First-principles data

crystal	system	theory	remark	closest Al(ads)–Mo(surf) contact [Å]	closest H(ads)–Mo(surf) contact [Å]	d(Al–N) in the adsorbate [Å]	d(C–N) in the adsorbate [Å]	length of the longest Al-H bond within the adsorbed species [Å]
AlH3(N(CH3)3) adsorbed on Mo(110) precovered with 10.7 F per nm²	1.12 nm² cell	rev-vdW-DF2	the layer rearranges into a higher form than its reference, and a lower one may exist; an adsorbed state may be short-lived; it may split as it lands; the layer has a lower arrangement that the search missed	2.58	1.85	1.97	1.49	1.91